a-In–Ga–Zn–O with cation ratio In:Ga:Zn = 1:4:1, Ga atom (bonded to 4 O; 3.80 Å from the defect) at interstitial H (charge -1; as H on metal; nearest metals Ga at 1.7 Å, Zn at 1.9 Å, Ga at 2.5 Å, Ga at 2.6 Å and Ga at 3.2 Å) by r2SCAN meta-GGA (remark: such values missed their lab check; a learned potential made the glass; usually not the lowest form at this charge) => ⁷¹Ga quadrupole coupling constant (C_Q) 17.2 MHz, η (EFG) 0.06
the reaction Ta(NH)Br3* + H* → Ta(NH)Br2* + HBr* on N-terminated ε-TaN(10-11) by r2SCAN+rVV10//rev-vdW-DF2 (remark: the same calculation in rev-vdW-DF2 missed its lab check; the path's real top is probably higher; only an estimate, as no saddle converged) => ΔE‡ from the separately adsorbed reactants 1.87 eV
HfZrO4 (space group Pc), Ge on Hf's site, net spin 1 μB at charge -1 and 0 μB at charge -2 by HISS (remark: one charge is never the lowest (negative U); such barriers missed their lab check, and real ones can be far lower) => classical electron capture barrier at charge -1 from the configuration coordinate diagram 0.16 eV, Eb (Marcus), electron capture, q = -1 0.12 eV
cubic GaAs, vacancy–Si defect pair (V(As)–Si(As)), net spin moment: 0 μB for charge 0, 1 μB for charge -1 by HISS (remark: one charge is never the lowest (negative U)) => total mass-weighted distortion ΔQ (0/-1) 4.97 amu^½ Å, maximum atomic displacement between charge states 0 and -1 0.54 Å
Ti-substituted Pca2₁ Hf₀.₇₅Zr₀.₂₅O₂, 6.25% of cation sites, 0 GPa, one Hf₂₃Zr₇Ti₂O₆₄ quasirandom supercell, spatially uniform +P to −P switching, cross-plane oxygen motion through Pbcm by r2SCAN+rVV10 (remark: not checked against measurements) => energy barrier to polarisation reversal, ΔEb 144.2 meV per formula unit, total energy change on polarization reversal with the dopant configuration frozen -0.3 meV per formula unit, half the switched polarization along c 68.4 μC cm⁻²
perovskite SrZrO3 with 2 Y for Sr and 1 Sr vacancy in 8 formula units, lowest arrangement found, stress-free, space group Pm, pseudocubic axes a ≤ b ≤ c by DFT-LDA (remark: not checked against measurements; includes local shifts around the defects) => average Zr polar off-centering along a 0.040 Å, average polar shift of Zr in the b direction 0.000 Å, average Zr polar off-centering along c 0.042 Å, formal-charge ionic polarization 13.6 μC cm⁻²
bare Co(0001), reaction SiMe3(NMe2) → SiMe3* + NMe2* (dissociative adsorption), 0.84 nm² cell by r2SCAN+rVV10 => zero-point vibrational energy (ZPVE) correction to the adsorption energy of the reactant before it reacts -0.01 eV, zero-point vibrational energy (ZPVE) correction to the reaction energy of the product relative to the separated reactants -0.06 eV
wurtzite GaN (space group P6₃mc), H–Ca defect pair (Hᵢ–Ca(Ga)), charge +1, spin 1/2, about C1 symmetry, nucleus: Ga with 4 N at 1.93 to 1.96 Å, 1.96 Å from the atom with the most spin by PBEsol on HSE06 geometries => ⁶⁹Ga quadrupole coupling constant 13.1 MHz, spin density integrated over the atom's Voronoi cell -0.001 electrons
the third intermediate in the aqueous cleavage of the Si-N bond of SiF3-N(SiH3)2 (a cluster model of silicon nitride) by HF, 1 further explicit water, etchant at 1 mol/L, associative path; at this point: adduct by ωB97M-V/SMD//B3LYP-D4 => Si–N(leaving group) Wiberg bond index 0.43, IAO partial charge of the central Si 1.98 e, IAO-derived partial atomic charge on the N being displaced -1.09 e, Si–O Wiberg index for the newly created bond 0.36
fluorine-terminated m-HfO₂(1̄11) with a F surface density of 18.3 nm⁻², ligand transfer F* + AlCl3 → Cl* + AlFCl2, which hands Cl to a top Hf atom (originally bonded to 5 F and 3 O), lateral cell area of 1.31 nm² by rev-vdW-DF2//r2SCAN+rVV10 (remark: not checked against measurements; other bonds change too; the starting site has a lower form; the surface is metastable, as it has a lower form) => ΔEr from the lowest-energy bound state found to the separated products 1.59 eV
gaseous Nb(iPr)F4, name: tetrafluoro(isopropyl)niobium by G0W0@ωB97X-D3(BJ)//ωB97X-D3(BJ) (remark: not checked against measurements) => negative of the energy of occupied level 19 relative to vacuum, counted from the highest, degenerate levels grouped 35.4 eV, negative of the energy of occupied level 20 relative to vacuum, counted from the highest, degenerate levels grouped 36.2 eV
the aqueous equilibrium [ReO3(OH)(H2O)] + C2H2O4 ⇌ [ReO3(C2HO4)(H2O)2], ligand, in any protonation state: oxalate by ωB97M-V/SMD//B3LYP-D4 with 12 explicit outer waters plus a DLPNO-CCSD(T) correction found without them (remark: not checked against measurements, and ωB97M-V/SMD's mean absolute error on binding constants is 2.5 log units; a species may have a lower form) => decadic logarithm of Keq at 25 °C 0.5